Simulation summary

Formula; Case; Method; Remark; Change in adsorption energy from the clean surface (positive if weaker) [eV]
Ru(hfac)2(CO)2 adsorbed on Ru(0001) precovered with 13.2 Al per nm²; 1.59 nm² cell, hfac: hexafluoroacetylacetonate; optB88-vdW//rev-vdW-DF2; "the same calculation in rev-vdW-DF2 missed its lab check on clean surfaces; the surface itself rearranges; an adsorbed state may be short-lived; the search may have missed a lower arrangement of the layer; the clean surface was searched harder than the layer"; 0.47
N2(ads) on Rh(111) precovered with cyclopentadienyl (Cp) groups at 1.9 per nm²; simulation cell of 1.57 nm² in the surface plane; RPBE//rev-vdW-DF2; "the same calculation in rev-vdW-DF2 missed its lab check on clean surfaces; the clean surface's cell may differ in width"; 0.07